Formula & Space group & Method & Formation energy per atom [eV per atom] \\
\hline
ZnGa3Al3 & P63/m, No. 176 & r2SCAN meta-GGA & 0.14 \\
LiSmEu2O4 & Pnma & r2SCAN meta-GGA & -3.04 \\
CsScSn2F8 & P-1, No. 2 & r2SCAN meta-GGA & -3.11 \\
KSr3Br7 & Cmcm & r2SCAN+rVV10 & -2.27 \\
SrPd4In2 & I4/mcm, No. 140 & r2SCAN meta-GGA & -0.66 \\
Rb2ZnTe2 & Ibam, No. 72 & r2SCAN+rVV10 & -1.04 \\
Rb4ThMo4O16 & C2/c, No. 15 & r2SCAN meta-GGA & -2.49 \\
K3DyOs2O9 & P-3m1, No. 164 & r2SCAN meta-GGA & -1.92 \\
Y2AlGe6 & C2/m, No. 12 & r2SCAN meta-GGA & -0.43 \\
VMnIr6 & P-6m2, No. 187 & r2SCAN meta-GGA & -0.38 \\
Cs2LiLaI6 & P-3m1 & r2SCAN+rVV10 & -1.70 \\
Y8AsTe4S3 & R-3m, No. 166 & r2SCAN+rVV10 & -1.90 \\
HfCu8Au3 & R3m & r2SCAN meta-GGA & -0.11 \\
Rb4Mg3Br10 & I4/mmm, No. 139 & r2SCAN+rVV10 & -1.85 \\
Ce4Te3S4 & C2/m, No. 12 & r2SCAN+rVV10 & -1.99 \\
Y8Pd2Au & C2/m & r2SCAN meta-GGA & -0.48 \\
Pd13Zn2 & P-1, No. 2 & r2SCAN meta-GGA & -0.18 \\
GdRuGe & Pnma & r2SCAN meta-GGA & -0.71 \\
Ag2Pd3Te8 & C2/m, No. 12 & r2SCAN+rVV10 & -0.19 \\
yttrium chromate(V) & P21/c, No. 14 & r2SCAN+U & -2.73 \\
Ni15GaSi4 & P4/mmm, No. 123 & r2SCAN meta-GGA & -0.41 \\
Ti3Pt5 & Ibam, No. 72 & r2SCAN meta-GGA & -1.02 \\
Nb14WIr & Cmmm, No. 65 & r2SCAN meta-GGA & -0.12 \\
PbHgMnCl6 & P-31c, No. 163 & r2SCAN+U+rVV10 & -1.23 \\
BaAgO2 & Cmcm, No. 63 & r2SCAN meta-GGA & -1.57 \\
SrPdCu4 & F-43m, No. 216 & r2SCAN meta-GGA & -0.08 \\
CoAuSnSe3 & Cmcm, No. 63 & r2SCAN meta-GGA & -0.24 \\
V3Ni20B6 & Fm-3m, No. 225 & r2SCAN meta-GGA & -0.31 \\
CsTl2TiBr6 & C2/m, No. 12 & r2SCAN+U+rVV10 & -1.34 \\
Hf2Rh2Ag & P4/mbm & r2SCAN meta-GGA & -0.65 \\
Ti2Co5GaB2 & P4/mbm, No. 127 & r2SCAN meta-GGA & -0.49 \\
Ni2AsP & P21/c, No. 14 & r2SCAN meta-GGA & -0.37 \\